First-principles data

We ran ωB97X-D3(BJ) on gaseous HfCl(NMe2)3⁺ (doublet, cation of: chlorotris(dimethylamido)hafnium) and found that its lowest Hirshfeld spin population on one dimethylamido ligand is 0.01 and its highest Hirshfeld spin population on one dimethylamido ligand is 0.91.
We ran PBEsol on rescaled r2SCAN geometries on an isolated 0.9 nm thick (110) slab of tungsten [Im-3m, cubic] (4 atomic layers) and found that its density of states at the Fermi level is 0.673 states/(eV atom).
When the band of the N-C stretch of CH3 bonded to N (mixed with the C-C stretch of CH3 bonded to C; the lower in wavenumber of 2 such; 2 modes per cell) at the reacting site before the step O-H* + O-Hf(NEtMe)3* → (O)2Hf(NEtMe)2* + HNEtMe (earlier: Hf(NEtMe)4 binds at O-H and loses NEtMe as HNEtMe) on amorphous SiO<sub>2</sub> with 4.1 OH/nm² (1.5 nm² cell) is calculated with r2SCAN+rVV10 (remark: not checked against measurements; one small patch, and a learned potential made the glass), the infrared intensity (per cell, field normal to the surface) is 32 km/mol.
When an O atom (bonded to 2 In and 1 Ga; 3.87 Å from the defect) at interstitial H (charge -1; as a hydroxyl; nearest metals Zn at 2.3 Å, Zn at 2.5 Å, In at 2.6 Å, In at 2.6 Å and Ga at 3.0 Å) in a-InGaZnO<sub>4</sub> (cooling rate 3 K/ps) is calculated with r2SCAN (remark: not checked against measurements; a learned potential made the glass; it may ionize in a larger cell; metals trap two of the electrons, and in HSE06 such forms are almost never as stable as charge +1; without the cell's charged background, about 0.2 eV higher per unit of positive charge; with the core hole its sign may differ), the initial-state O 1s binding-energy shift (relative to its element's mean in the defect-free film) is -0.06 eV and the initial-state O 1s binding-energy shift (relative to the same atom without the defect) is 0.10 eV.
We ran transition-state theory on rev-vdW-DF2//r2SCAN+rVV10 on the reaction [C6H6N]* + MoCl5 → Cl* + [C6H6N]MoCl4 at a full inhibitor layer of aniline (bound by aniline + OH* → C6H6N* + H2O; 3.9 per nm²), less one molecule per cell, on amorphous Ta<sub>2</sub>O<sub>5</sub> with 4.7 OH/nm² (1.27 nm² cell, gas at 10 Pa) (remark: not checked against measurements; an unconfirmed saddle; in the adsorbed product the ligand only bridges to the surface; one patch of a glass that a learned potential made; the adsorbed precursor is ionized, so this holds only at about one per cell; the separated products may be too high; the slab has a lower form; with estimated vibrations) and found that its log10 of the net rate per site in s⁻¹, ignoring competing reactions (250 °C) is -0.2, its log10 of the net rate per site in s⁻¹, ignoring competing reactions (400 °C) is -0.4 and its log10 of the net rate per site in s⁻¹, ignoring competing reactions (550 °C) is -0.4.
We ran r2SCAN+rVV10 on t-ZrO<sub>2</sub> (space group P42/nmc) with 6.25% Sc on cation sites, 1.56% compensating V_O and 1.56% uncompensated V_O, each per O site (stress-free, one quasi-random Zr30Sc2O62 cell) and found that its volume per cation site is 33.33 Å³.
We ran transition-state theory on ωB97M(2)//PBE0-D3(BJ) with Lindemann falloff on the gas-phase reaction Co(iPr-amd)2 → Co(iPr-amd)(CH3) + CH3CH(CH3)NC(CH3)NCHCH3 (iPr-amd: N,N'-diisopropylacetamidinate) (remark: the same calculation in ωB97M-V missed its lab check on main-group rates; the saddle lies below the separated products) and found that its log10 of the rate constant in s⁻¹ (300 °C, in 100 Pa of N2) is -7.3.
We ran scalar-relativistic r2SCAN on a free pair of neutral aluminum and sulfur atoms (lowest electronic state found, the interaction energy over the bare nuclei's repulsion) (remark: not checked against measurements) and found that its screening function (0.4 Å apart) is 0.136, its screening function (0.45 Å apart) is 0.116, its screening function (0.5 Å apart) is 0.0948, its screening function (0.6 Å apart) is 0.0642, its screening function (0.7 Å apart) is 0.0451 and its screening function (0.8 Å apart) is 0.0329.
When gaseous ZrCl3 (name: zirconium trichloride) is calculated with ωB97M-V//ωB97X-D3(BJ), the vertical ionization energy is 8.09 eV.
We ran r2SCAN+rVV10 on hydroxylated anatase TiO<sub>2</sub>(001) (4.7 terminal OH nm⁻²) after exchange of 0.8 OH nm⁻² for Br (1.28 nm² cell) (remark: a rebuilt layer, which a real surface needn't reach) and found that its number of broken back bonds in the cell is 1.
When the reaction O-[C5H13O2Si]* + Hf(OtBu)4 → O-Hf(OtBu)3* + [C5H13O2Si]OtBu* (Hf(OtBu)4 = tetrakis(tert-butoxo)hafnium) at a full inhibitor layer of trimethoxy(propyl)silane (bound by Si(nPr)(OMe)3 + H* → SiC5H13O2* + CH4O; 2.5 per nm²) on amorphous HfO<sub>2</sub> with 6.7 OH/nm² (1.19 nm² cell) is calculated with r2SCAN+rVV10 (remark: not checked against measurements; a higher saddle may lie on the way; an unconfirmed saddle; one patch of a glass that a learned potential made), the transition-state energy (relative to the separated reactants) is 2.12 eV.
When an isolated 0.72 nm thick (100) slab of nickel monoaluminide [Pm-3m, cubic] (5 atomic layers, both faces Al-terminated, with 6.1 F atoms/nm² adsorbed in an ordered layer on the top face, 300 K, current along [010]) is calculated with RPBE on rescaled r2SCAN geometries (remark: not checked against measurements; for the clean film: a slightly lower magnetic state may exist), the ratio to the clean film's ballistic conductance (along the same crystal direction) is 0.640.
When one Ta atom on a free-standing pristine TiS<sub>2</sub> monolayer with the octahedral 1T structure (at the transition state for passing through) is calculated with r2SCAN+rVV10, the deformation energy of the sheet is 5.21 eV.
When rhodium telluride (Rh<sub>3</sub>Te<sub>4</sub>) [C2/m, monoclinic] (r2SCAN structure, axes b < c < a) is calculated with LAK, the mean Fermi velocity is 5.84 ×10⁵ m/s.
We ran PBEsol on a Zn-on-Ga substitution in gallium antimonide (charge -1) and found that its distance from Zn to Sb (the 4 nearest Sb) is 2.60 Å.
When Si substituting for Co at the coincidence interface of B20 CoSi(001) with Ru(0001) (one antisite atom per 0.96 nm², matched at 5:15 surface cells, rotated by 11.6°, Ru strained by 2.5% and -1.4%) is calculated with r2SCAN (remark: not checked against measurements; an idealized interface, with no sites tried inside the Ru; the host has moments that may be an artifact; the interface was relaxed in a higher electronic state; the conductor would break within itself first), the free-surface segregation energy from a substitutional site in bulk CoSi (negative if bound) (antisite atom on the Ru fracture surface) is -3.28 eV.
When polar orthorhombic (Pca21) ZrO2 with uncompensated vacancies on 3.12% of the O sites ((111) film at +2% biaxial strain, Zr32O62 cell, single domain, axis 1 the long one and 3 along the polarization as counted from fluorite) is calculated with r2SCAN (remark: not checked against measurements), the piezoelectric constant e33 is -1.86 C/m², the piezoelectric constant e31 is -2.61 C/m², the piezoelectric constant e32 is -2.08 C/m², the piezoelectric constant e15 is -0.42 C/m² and the piezoelectric constant e24 is 0.73 C/m².
When polar orthorhombic (Pca21) Hf<sub>0.5</sub>Zr<sub>0.5</sub>O<sub>2</sub> with Sc on 3.12% of the cation sites and Ta on 3.12% of the cation sites (stress-free, one quasi-random Hf15Zr15ScTaO64 cell, single domain, axis 1 the long one and 3 along the polarization as counted from fluorite) is calculated with HSE06 (remark: not checked against measurements), the piezoelectric constant d33 is -1.6 pm/V, the piezoelectric constant d31 is -4.6 pm/V, the piezoelectric constant d32 is -1.9 pm/V, the piezoelectric constant d15 is -4.0 pm/V, the piezoelectric constant d24 is 6.2 pm/V and the piezoelectric constant d33,f of a clamped film (along c) is -3.37 pm/V.
We ran ωB97M-V//ωB97X-D3(BJ) on the breakup of the free negative ion BFCl<sub>2</sub>⁻ into BFCl and Cl⁻ fragments (remark: not checked against measurements) and found that its dissociation energy at 0 K is 1.75 eV.
We ran HSE06 on a single Ti atom adsorbed on free-standing puckered SnS monolayer (remark: the same atoms are lower as another defect; such sites, shapes and spins missed their lab check) and found that its net spin moment (charge -1) is 1 μB, its distance from the Ti atom to its nearest neighbour, S (charge -1) is 2.30 Å, its Bader charge of the Ti atom (charge -1) is 1.34 e, its net spin moment (charge -2) is 2 μB, its distance from the Ti atom to its nearest neighbour, S (charge -2) is 2.32 Å and its Bader charge of the Ti atom (charge -2) is 1.31 e.
We ran RPBE ΔSCF on r2SCAN+rVV10 geometries on a C atom (bonded to 3 H and C; one of 2 alike) of intact adsorbed 3-hexyne on Mo(110)-(2×1) with 0.5 ML of O in threefold hollow sites (coverage 0.89 per nm²) (remark: its lab check passed, but had no case like this; a bond of the surface opens) and found that its core-level C 1s binding energy (from the Fermi level, calibrated to one measured line) is 284.45 eV.
We ran r2SCAN on HSE06 geometries on a defect pair of a H interstitial and a F-on-O substitution in m-zirconia (charge +1, spin 1/2, on the O site with 3 Zr at a mean 2.09 Å, about C1 symmetry, nucleus: Zr with 7 O at 2.07 to 2.31 Å, 3.31 Å from the atom with the most spin) (remark: hardly checked against measurements for such a metal; this charge is never the stable one; much of the isotropic part may be the PAW potential's error; the isotropic part is numerically unsure by about 3 MHz; the orbital term is left out, and may be large; the isotropic part lacks core polarization; in a test radical the isotropic part was over 25% off the all-electron value) and found that its isotropic ⁹¹Zr hyperfine coupling a is 10.7 MHz.
We ran r2SCAN+rVV10 on a 2-atom Mn cluster on bare GaN(10-10) (lowest heaped or upright form) and found that its shortest Mn-Mn distance within the cluster is 2.60 Å, its shortest distance to a surface N atom is 1.98 Å, its net Bader charge on the cluster is 0.70 e, its net Hirshfeld spin moment on the cluster is 0.2 μB and its adhesion energy against the free cluster frozen in this shape (positive if bound) is 2.80 eV.
When O on C's site in 4H-SiC [P63mc] (on the hexagonal site of C, net spin 0 μB at charge +2 and 1 μB at charge +1) is calculated with r2SCAN (remark: this method missed its lab check), the transition level above valence band (+2/+1) is 1.71 eV and the transition level below conduction band (+2/+1) is 0.90 eV.
We ran HSE06 on P42/nmc ZrO<sub>2</sub> containing 12.5 cation% Y, 6.25 cation% Ti and compensating vacancies on 3.12% of O sites (stress-free, one quasi-random Zr26Y4Ti2O62 cell) (remark: not checked against measurements; the tetragonal cell is distorted, and is tetragonal only on average) and found that its theoretical band gap (counting any defect levels) is 5.1 eV.
We ran LAK on r2SCAN geometries on a Zn atom (bonded to 4 O; 3.57 Å from the defect) at interstitial H (charge -1; as H on metal; nearest metals Zn at 1.6 Å, In at 2.1 Å, In at 2.9 Å, In at 3.0 Å and In at 3.1 Å) in amorphous In-Ga-Zn-O (In:Ga:Zn = 4:2:3) (remark: such values missed their lab check; a learned potential made the glass; usually not the lowest form at this charge) and found that its quadrupole coupling C_Q of ⁶⁷Zn is -29.4 MHz.
We ran PBEsol on a defect pair of a H interstitial and a substitutional Si dopant in germanium (at the measured lattice, charge -1, C3v symmetry, local vibrational mode: the 3rd highest of 3, 2-fold degenerate) (remark: the cell may be too small) and found that its harmonic wavenumber (64-site cell, one k-point) is 397 cm-1.
When one CO molecule in Si<sub>28</sub>B<sub>24</sub>N<sub>54</sub>C<sub>8</sub>H<sub>10</sub> model of amorphous SiBCN with 8 at.% hydrogen (at one cell's bottleneck, in a ring of 7 Si, 2 B and 9 N atoms, centred 1.65 Å from the nearest atom of the undisturbed glass, closest contact C to H 1.93 Å) is calculated with PBE0-D3(BJ) on r2SCAN+rVV10 geometries (remark: not checked against measurements; the glass is a bond-switching model; for the intact gas, which may also react with the glass), the barrier to permeation (highest point of the easiest path through the glass, relative to the free gas) is 0.53 eV and the barrier to diffusion (highest point of the easiest path through the glass, relative to the lowest site) is 0.99 eV.
We ran detailed balance with unit sticking on optB88-vdW//rev-vdW-DF2 on BH<sub>2</sub>OC(CH<sub>3</sub>)(CHC(CH<sub>3</sub>)(O)) on Co(0001) (remark: the same calculation in rev-vdW-DF2 missed its lab check on binding energies) and found that its log10 of the desorption rate constant in s⁻¹ (200 °C) is 2.9, its log10 of the desorption rate constant in s⁻¹ (300 °C) is 5.8 and its log10 of the desorption rate constant in s⁻¹ (400 °C) is 7.7.
When the elementary step *SiH<sub>2</sub>F<sub>2</sub> → *SiHF<sub>2</sub> + *H on tetragonal-phase MoSi<sub>2</sub>(110) with mixed Mo/Si termination is calculated with RPBE//rev-vdW-DF2 (remark: not checked against measurements), the reaction energy (each species adsorbed separately) is 0.00 eV.
We ran HSE06 on wurtzite AlN with zirconium substituted on 12.5% of cation sites and a compensating cation-vacancy concentration of 4.17% of cation sites (stress-free, one quasi-random Al40Zr6N48 cell) and found that its static permittivity perpendicular to c (at fixed strain) is 8.78 and its static permittivity along c (at fixed strain) is 13.16.
When GeCl<sub>4</sub> on clean Ru(0001) (coverage 0.99 per nm², reacted: split into GeCl (on Ru) and 3 × Cl (on Ru), 3 Ge-Cl bonds opened) is calculated with rev-vdW-DF2, the shortest bond from adsorbate Ge to surface Ru is 2.46 Å.